* AlSb (F-43m, #216), Frank partial bounding an intrinsic stacking fault, Burgers vector 1/3⟨111⟩, line along ⟨110⟩, fault plane (111), lowest core structure found, dipole array with cores 18 Å apart: r2SCAN (remark: not checked against measurements) shortest Al-Sb bond length at the Sb core 2.60 angstrom, longest Al–Sb bond length in the Sb dislocation core 2.87 angstrom, minimum Sb-Sb bond length at the Sb core 2.92 angstrom, largest Sb–Sb bond distance at the Sb core 3.32 angstrom